Computed values

When a Mg substitutional on Hf adjacent to a Ta substitutional on Hf in monoclinic hafnium dioxide (space group P2_1/c) (charge -1, atom: Ta with 7 O at 1.90 to 2.24 Å, part of the defect) is calculated with HSE06 ΔSCF on r2SCAN geometries (remark: such values missed their lab check, which had only other elements; the frozen core may make Ta's shifts 10 to 20% too large), the Ta 4f core-level binding energy shift relative to substitutional Ta on the Hf site in charge state +1 is -0.60 eV.